Simulation summary

Compound  Case  Theory  Remark  net growth per cycle of molybdenum at a deposition temperature of 200 °C [atoms/nm²]  net growth per cycle of molybdenum at a deposition temperature of 300 °C [atoms/nm²]  net growth per cycle of molybdenum at a deposition temperature of 400 °C [atoms/nm²]
Mo growth on Mo(110) by thermal ALD with alternating Mo(N(CH3)2)4 and B2H6 pulses  doses: 10 Pa for 2 s then 100 Pa for 10 s, with 5 s purges  a mean-field microkinetic model on rev-vdW-DF2 (worse than guessing on published processes)  this model missed its lab check; the model has no sink for the precursor's carbon, so any that stays limits growth; saturation is unsure, as dense layers rebuild the surface; no growth of Mo, with solid B favoured; that may be false, as this functional puts deposition too far uphill  0.00  0.00  0.00